Calculated properties

Compound; Space group; Functional; Result
calcium nickel platinum oxide Ca₂NiPtO₆; P2₁/c, #14; r2SCAN+U; "mean on site force constant (Ca) 120 N/m; mean on site force constant (Ni) 182 N/m; mean on site force constant (Pt) 624 N/m; mean on site force constant (O) 168 N/m"
K6CoSe4; P63mc; r2SCAN+rVV10; "mean on site force constant (K) 33 N/m; mean on site force constant (Co) 98 N/m; mean on site force constant (Se) 67 N/m"
BaGd2PdO5; P4/mbm; r²SCAN; "mean on site force constant (Ba) 86 N/m; mean on site force constant (Gd) 209 N/m; mean on site force constant (Pd) 393 N/m; mean on site force constant (O) 160 N/m"
lanthanum gold oxide LaAuO₃; P2₁/m, #11; r²SCAN; "mean on site force constant (La) 183 N/m; mean on site force constant (Au) 458 N/m; mean on site force constant (O) 185 N/m"
FeB; Cmcm; r²SCAN; "mean on site force constant (Fe) 222 N/m; mean on site force constant (B) 228 N/m"
Sc₃PdAu₂In₃ intermetallic; P-62m, #189; r²SCAN; "mean on site force constant (Sc) 86 N/m; mean on site force constant (Pd) 127 N/m; mean on site force constant (Au) 96 N/m; mean on site force constant (In) 119 N/m"
BaRu4Sb12; Im-3; r²SCAN; "mean on site force constant (Ba) 62 N/m; mean on site force constant (Ru) 197 N/m; mean on site force constant (Sb) 133 N/m"
Ba₄P₂S; Fd-3m, #227; r2SCAN+rVV10; "mean on site force constant (Ba) 67 N/m; mean on site force constant (P) 69 N/m; mean on site force constant (S) 50 N/m"
ZrRhSn; P-62c; r²SCAN; "mean on site force constant (Zr) 121 N/m; mean on site force constant (Rh) 141 N/m; mean on site force constant (Sn) 166 N/m"
zinc iridium telluride ZnIr₂Te₄; Fd-3m, #227; r2SCAN+rVV10; "mean on site force constant (Zn) 72 N/m; mean on site force constant (Ir) 264 N/m; mean on site force constant (Te) 180 N/m"
KInP2O7; P21/c; r²SCAN; "mean on site force constant (K) 31 N/m; mean on site force constant (In) 291 N/m; mean on site force constant (P) 1032 N/m; mean on site force constant (O) 364 N/m"
titanium niobium carbide Ti₂NbC; C2/m, #12; r²SCAN; "mean on site force constant (Ti) 227 N/m; mean on site force constant (Nb) 105 N/m; mean on site force constant (C) 262 N/m"
β-Ag₂Te; -; r²SCAN; "mean on site force constant (Ag) 42 N/m; mean on site force constant (Te) 75 N/m"
MgMo₂O₂(PO₄)₂; P-1, #2; r2SCAN+U; "mean on site force constant (Mg) 172 N/m; mean on site force constant (Mo) 454 N/m; mean on site force constant (P) 988 N/m; mean on site force constant (O) 327 N/m"
B2 BaTe; -; r2SCAN+rVV10; "mean on site force constant (Ba) 42 N/m; mean on site force constant (Te) 51 N/m"
YNiIn₂ intermetallic; Cmcm, #63; r²SCAN; "mean on site force constant (Y) 90 N/m; mean on site force constant (Ni) 90 N/m; mean on site force constant (In) 107 N/m"
cesium gold silicide Cs₃AuSi₄; Pmmn, #59; r²SCAN; "mean on site force constant (Cs) 24 N/m; mean on site force constant (Au) 95 N/m; mean on site force constant (Si) 131 N/m"
K₄Ru(NO₂)₆; R-3, #148; r²SCAN; "mean on site force constant (K) 34 N/m; mean on site force constant (Ru) 509 N/m; mean on site force constant (N) 717 N/m; mean on site force constant (O) 352 N/m"
double perovskite La₂FeCrO₆; P2₁/c, #14; r2SCAN+U; "mean on site force constant (La) 177 N/m; mean on site force constant (Fe) 241 N/m; mean on site force constant (Cr) 353 N/m; mean on site force constant (O) 169 N/m"
indium gallium antimonide InGa₂Sb₃; Cc, #9; r2SCAN+rVV10; "mean on site force constant (In) 119 N/m; mean on site force constant (Ga) 124 N/m; mean on site force constant (Sb) 146 N/m"
KSbS₂; C2/c, #15; r2SCAN+rVV10; "mean on site force constant (K) 37 N/m; mean on site force constant (Sb) 147 N/m; mean on site force constant (S) 97 N/m"
In₃AsSe₃; Pmn2₁, #31; r2SCAN+rVV10; "mean on site force constant (In) 138 N/m; mean on site force constant (As) 164 N/m; mean on site force constant (Se) 109 N/m"
Pd2Si; P-62m; r²SCAN; "mean on site force constant (Pd) 141 N/m; mean on site force constant (Si) 142 N/m"
Rh3InSnSe2; R-3m; r²SCAN; "mean on site force constant (Rh) 171 N/m; mean on site force constant (In) 81 N/m; mean on site force constant (Sn) 80 N/m; mean on site force constant (Se) 196 N/m"
SiSeS; Ima2, #46; r2SCAN+rVV10; "mean on site force constant (Si) 289 N/m; mean on site force constant (Se) 155 N/m; mean on site force constant (S) 177 N/m"
In₄As₃P; Pmm2, #25; r2SCAN+rVV10; "mean on site force constant (In) 134 N/m; mean on site force constant (As) 156 N/m; mean on site force constant (P) 157 N/m"
ScSeS; C2/m; r²SCAN; "mean on site force constant (Sc) 121 N/m; mean on site force constant (Se) 114 N/m; mean on site force constant (S) 111 N/m"
T′-Pr₂CuO₄; -; r²SCAN; "mean on site force constant (Pr) 223 N/m; mean on site force constant (Cu) 172 N/m; mean on site force constant (O) 145 N/m"
CuZrNS; R-3m, #166; r²SCAN; "mean on site force constant (Cu) 61 N/m; mean on site force constant (Zr) 260 N/m; mean on site force constant (N) 236 N/m; mean on site force constant (S) 125 N/m"
cadmium zinc cobalt fluoride CdZnCo₂F₈; Cmmm, #65; r2SCAN+U; "mean on site force constant (Cd) 193 N/m; mean on site force constant (Zn) 166 N/m; mean on site force constant (Co) 198 N/m; mean on site force constant (F) 107 N/m"
Ni2Mn3O8; C2/m; r2SCAN+U; "mean on site force constant (Ni) 197 N/m; mean on site force constant (Mn) 476 N/m; mean on site force constant (O) 250 N/m"
Ag5Mg3F12; P-62m; r²SCAN; "mean on site force constant (Ag) 60 N/m; mean on site force constant (Mg) 181 N/m; mean on site force constant (F) 83 N/m"